Computed values

rev-vdW-DF2 gives SeOCl2 in P21/m (at 1.5 GPa) an average volume per atom of 21.6 A^3/atom.